formula; system; functional; remark; harmonic wavenumber [cm-1]
(101)-oriented alpha-cristobalite SiO2 with 4.9 Q3 Si-OH surface sites per nm²; band of the symmetric Hf-Cl stretch of Cl bonded to Hf (one mode per cell) at the reacting site after the step Zn-O-H* + HfCl4 → Zn-O-HfCl3* + HCl (earlier: ZnMe2 binds at O-H and loses Me as CH4, then H2O replaces the grafted group's Me with OH, releasing CH4), 1.6 nm² supercell; rev-vdW-DF2; "such values missed their lab check in r2SCAN+rVV10; the product may have lower forms; less sure, as it couples to atoms that were held"; 357